crystal  symmetry  system  method  remark  result
PtAl2  Fm-3m, No. 225  H interstitial, under 1 bar of H2, if no compound forms  r2SCAN+rVV10 on rescaled r2SCAN geometries  not checked against measurements  log10 of the hydrogen solubility (atoms per host atom) at 100 °C -11.2; log10 of the hydrogen solubility (atoms per host atom) at 400 °C -7.4; log10 of the hydrogen solubility (atoms per host atom) at 800 °C -5.5
Ru  P6_3/mmc, No. 194  H interstitial, under 1 bar of H2, if no compound forms  RPBE on rescaled r2SCAN geometries  -  log10 of the hydrogen solubility (atoms per host atom) at 100 °C -8.8; log10 of the hydrogen solubility (atoms per host atom) at 400 °C -6.4; log10 of the hydrogen solubility (atoms per host atom) at 800 °C -5.3
Ti  P6_3/mmc, No. 194  H–vacancy complex, vacancies in equilibrium, under 1 bar of H2, if no compound forms  r2SCAN+rVV10 on rescaled r2SCAN geometries  not checked against measurements  log10 of the hydrogen solubility (atoms per host atom) at 100 °C -24.0; log10 of the hydrogen solubility (atoms per host atom) at 400 °C -14.5; log10 of the hydrogen solubility (atoms per host atom) at 800 °C -10.1
VC  Fm-3m, No. 225  H interstitial, under 1 bar of H2, if no compound forms  r2SCAN+rVV10 on rescaled r2SCAN geometries  not checked against measurements; run without spin, though r2SCAN would give the crystal moments  log10 of the hydrogen solubility (atoms per host atom) at 100 °C -26.6; log10 of the hydrogen solubility (atoms per host atom) at 400 °C -16.1; log10 of the hydrogen solubility (atoms per host atom) at 800 °C -11.3
TaN  P-62m  interstitial H, under 1 bar of H2, if no compound forms  PBEsol on rescaled r2SCAN geometries  not checked against measurements  log10 of the hydrogen solubility (atoms per host atom) at 100 °C -15.1; log10 of the hydrogen solubility (atoms per host atom) at 400 °C -10.1; log10 of the hydrogen solubility (atoms per host atom) at 800 °C -7.8
ZrN  Fm-3m  interstitial H, under 1 bar of H2, if no compound forms  r²SCAN  not checked against measurements  log10 of the hydrogen solubility (atoms per host atom) at 100 °C -23.0; log10 of the hydrogen solubility (atoms per host atom) at 400 °C -14.4; log10 of the hydrogen solubility (atoms per host atom) at 800 °C -10.4
IrSi  Pnma, No. 62  H interstitial, under 1 bar of H2, if no compound forms  RPBE on rescaled r2SCAN geometries  not checked against measurements  log10 of the hydrogen solubility (atoms per host atom) at 100 °C -12.7; log10 of the hydrogen solubility (atoms per host atom) at 400 °C -8.4; log10 of the hydrogen solubility (atoms per host atom) at 800 °C -6.4
NbN  P-6m2, No. 187  H interstitial, under 1 bar of H2, if no compound forms  RPBE on rescaled r2SCAN geometries  not checked against measurements  log10 of the hydrogen solubility (atoms per host atom) at 100 °C -16.6; log10 of the hydrogen solubility (atoms per host atom) at 400 °C -10.9; log10 of the hydrogen solubility (atoms per host atom) at 800 °C -8.3
TiAlN2  I4_1/amd, No. 141  H interstitial, under 1 bar of H2, if no compound forms  r²SCAN  not checked against measurements  log10 of the hydrogen solubility (atoms per host atom) at 100 °C -39.2; log10 of the hydrogen solubility (atoms per host atom) at 400 °C -23.3; log10 of the hydrogen solubility (atoms per host atom) at 800 °C -15.9
Co  Fm-3m, No. 225  H interstitial, ferromagnetic, under 1 bar of H2, if no compound forms  PBEsol on rescaled RPBE geometries  beyond the dilute limit, so only a formal value  log10 of the hydrogen solubility (atoms per host atom) at 100 °C -1.9
Ti2N  P4_2/mnm, No. 136  H interstitial, under 1 bar of H2, if no compound forms  PBEsol on rescaled r2SCAN geometries  not checked against measurements; beyond the dilute limit, so only a formal value  log10 of the hydrogen solubility (atoms per host atom) at 100 °C 4.8; log10 of the hydrogen solubility (atoms per host atom) at 400 °C 1.0; log10 of the hydrogen solubility (atoms per host atom) at 800 °C -0.7
Nb  Im-3m, No. 229  H interstitial, under 1 bar of H2, if no compound forms  RPBE on rescaled r2SCAN geometries  beyond the dilute limit, so only a formal value  log10 of the hydrogen solubility (atoms per host atom) at 100 °C 0.3; log10 of the hydrogen solubility (atoms per host atom) at 400 °C -1.1; log10 of the hydrogen solubility (atoms per host atom) at 800 °C -1.8
TaC  Fm-3m, No. 225  H interstitial, under 1 bar of H2, if no compound forms  r2SCAN+rVV10 on rescaled r2SCAN geometries  not checked against measurements  log10 of the hydrogen solubility (atoms per host atom) at 100 °C -33.2; log10 of the hydrogen solubility (atoms per host atom) at 400 °C -19.8; log10 of the hydrogen solubility (atoms per host atom) at 800 °C -13.6
NiAl  Pm-3m, No. 221  H interstitial, under 1 bar of H2, if no compound forms  r²SCAN  not checked against measurements  log10 of the hydrogen solubility (atoms per host atom) at 100 °C -13.5; log10 of the hydrogen solubility (atoms per host atom) at 400 °C -8.9; log10 of the hydrogen solubility (atoms per host atom) at 800 °C -6.7
TaB2  P6/mmm, No. 191  H interstitial, under 1 bar of H2, if no compound forms  r2SCAN+rVV10 on rescaled r2SCAN geometries  not checked against measurements; the real crystal is probably full of vacancies, unlike this ideal one  log10 of the hydrogen solubility (atoms per host atom) at 100 °C -39.8; log10 of the hydrogen solubility (atoms per host atom) at 400 °C -23.6; log10 of the hydrogen solubility (atoms per host atom) at 800 °C -16.2
Cu  Fm-3m, No. 225  H interstitial, under 1 bar of H2, if no compound forms  r²SCAN  -  log10 of the hydrogen solubility (atoms per host atom) at 100 °C -8.9; log10 of the hydrogen solubility (atoms per host atom) at 400 °C -6.4; log10 of the hydrogen solubility (atoms per host atom) at 800 °C -5.2
Al3Sc  Pm-3m, No. 221  H interstitial, under 1 bar of H2, if no compound forms  PBEsol on rescaled r2SCAN geometries  not checked against measurements  log10 of the hydrogen solubility (atoms per host atom) at 100 °C -10.1; log10 of the hydrogen solubility (atoms per host atom) at 400 °C -6.9; log10 of the hydrogen solubility (atoms per host atom) at 800 °C -5.3
Os  P6_3/mmc, No. 194  H interstitial, under 1 bar of H2, if no compound forms  r2SCAN+rVV10 on rescaled r2SCAN geometries  -  log10 of the hydrogen solubility (atoms per host atom) at 100 °C -15.3; log10 of the hydrogen solubility (atoms per host atom) at 400 °C -10.0; log10 of the hydrogen solubility (atoms per host atom) at 800 °C -7.5
CuAl2  I4/mcm, No. 140  H interstitial, under 1 bar of H2, if no compound forms  r²SCAN  not checked against measurements  log10 of the hydrogen solubility (atoms per host atom) at 100 °C -8.9; log10 of the hydrogen solubility (atoms per host atom) at 400 °C -6.3; log10 of the hydrogen solubility (atoms per host atom) at 800 °C -5.1
Hf  P6_3/mmc, No. 194  H interstitial, under 1 bar of H2, if no compound forms  r²SCAN  beyond the dilute limit, so only a formal value  log10 of the hydrogen solubility (atoms per host atom) at 100 °C 2.3; log10 of the hydrogen solubility (atoms per host atom) at 400 °C -0.1; log10 of the hydrogen solubility (atoms per host atom) at 800 °C -1.2
ScAl  Pm-3m  interstitial H, under 1 bar of H2, if no compound forms  r²SCAN  not checked against measurements  log10 of the hydrogen solubility (atoms per host atom) at 100 °C -5.8; log10 of the hydrogen solubility (atoms per host atom) at 400 °C -4.6; log10 of the hydrogen solubility (atoms per host atom) at 800 °C -4.0
Mo3Al  Pm-3n, No. 223  H interstitial, under 1 bar of H2, if no compound forms  r2SCAN+rVV10 on rescaled r2SCAN geometries  not checked against measurements  log10 of the hydrogen solubility (atoms per host atom) at 100 °C -9.6; log10 of the hydrogen solubility (atoms per host atom) at 400 °C -6.7; log10 of the hydrogen solubility (atoms per host atom) at 800 °C -5.3
ZrSi2  Cmcm, No. 63  H interstitial, under 1 bar of H2, if no compound forms  PBEsol on rescaled r2SCAN geometries  not checked against measurements  log10 of the hydrogen solubility (atoms per host atom) at 100 °C -15.3; log10 of the hydrogen solubility (atoms per host atom) at 400 °C -10.0; log10 of the hydrogen solubility (atoms per host atom) at 800 °C -7.5
Mo  Im-3m, No. 229  H–vacancy complex, vacancies in equilibrium, under 1 bar of H2, if no compound forms  PBEsol on rescaled r2SCAN geometries  not checked against measurements  log10 of the hydrogen solubility (atoms per host atom) at 100 °C -33.9; log10 of the hydrogen solubility (atoms per host atom) at 400 °C -19.7; log10 of the hydrogen solubility (atoms per host atom) at 800 °C -13.0